| Crystal | Symmetry | System | Theory | Remark | Principal ¹⁷⁷Hf hyperfine value (smallest in size) [MHz] | Principal ¹⁷⁷Hf hyperfine value (middle in size) [MHz] | Principal ¹⁷⁷Hf hyperfine value (largest in size) [MHz] |
|---|---|---|---|---|---|---|---|
| monoclinic hafnium(IV) oxide | - | pair made of a substitutional magnesium impurity at the hafnium site and a substitutional niobium impurity at the hafnium site, charge 0, spin 1/2, about C1 symmetry, nucleus: Hf with 7 O at 2.03 to 2.23 Å, 2.17 Å from the atom with the most spin | HSE06 hybrid DFT | this charge is never the stable one; the isotropic part lacks core polarization | -17.9 | -18.5 | -20.7 |
| hafnium zirconate | Pc, No. 7 | pair made of a substitutional aluminum impurity at the zirconium site and a substitutional titanium impurity at the hafnium site, polar orthorhombic phase, Hf and Zr in alternate (001) planes, charge -2, spin 1/2, about C1 symmetry, nucleus: Hf with 7 O at 2.02 to 2.31 Å, 3.78 Å from the atom with the most spin | HSE06 hybrid DFT | hardly checked against measurements for such a metal; the isotropic part lacks core polarization | 2.50 | 2.61 | 3.35 |